| compound | space group | functional | CIE L* | redness (a*) | b* | chroma in the CIE L*a*b* colour space |
|---|---|---|---|---|---|---|
| In2ZnTi9 | P4/mmm, No. 123 | r²SCAN | 79 | 3 | 7 | 7 |
| GaRu3Y4 | P4/mmm, No. 123 | r²SCAN | 75 | 4 | 7 | 8 |
| Ir3In7 | Im-3m | r²SCAN | 68 | 4 | -6 | 7 |
| Au6SrGe2 | C2/m, No. 12 | r²SCAN | 82 | 0.00 | 6 | 6 |
| SnPdLa | P-62m, No. 189 | r²SCAN | 77 | 1 | 3 | 4 |
| GaIr3Sc2 | P6_3/mmc, No. 194 | r²SCAN | 76 | 3 | -5 | 5 |
| La2CuZn4Ga3 | P-4m2 | r²SCAN | 78 | -1 | 2 | 2 |
| CaZn2GaAl | I-4m2 | r²SCAN | 81 | -4 | 5 | 7 |
| Au5Pt | C2/m, No. 12 | r²SCAN | 81 | 2 | 5 | 5 |
| Li2Mg3Ir2Al | P-4m2 | r²SCAN | 83 | 2 | 3 | 4 |
| InMgLa2 | P4/mmm, No. 123 | r²SCAN | 81 | 0.00 | -1 | 1 |
| CuRu5Ta2B2 | P4/mbm, No. 127 | r²SCAN | 79 | 0.00 | -1 | 1 |
| W2CuP3 | C2/m | r²SCAN | 74 | 1 | 2 | 2 |
| Zn4Pd2Hf3 | C2/m, No. 12 | r²SCAN | 81 | -2 | 3 | 4 |
| In4Ir2La3 | P-6, No. 174 | r²SCAN | 79 | -1 | 3 | 3 |
| Sc3Ni2Zn | P4/mmm | r²SCAN | 66 | 2 | -4 | 4 |
| PdRhGe | F-43m, No. 216 | r²SCAN | 77 | 2 | 9 | 9 |
| Ni2La2Te | P-6m2, No. 187 | r²SCAN+rVV10 | 72 | 0.00 | 0.00 | 0.00 |
| Rh5FeTi4 | P4/mmm, No. 123 | r²SCAN | 75 | 0.00 | -2 | 2 |
| Sc5O7 | C2/m | r²SCAN | 30 | 6 | -8 | 10 |
| Al2CrMoB2 | Amm2, No. 38 | r²SCAN | 75 | 1 | 2 | 2 |
| Mg6Si2N | Fm-3m, No. 225 | r²SCAN | 80 | 3 | -5 | 5 |
| SnRh7 | Fm-3m, No. 225 | r²SCAN | 90 | -1 | 7 | 7 |
| Sc4Ag2GaAl | R-3m | r²SCAN | 74 | 0.00 | 5 | 5 |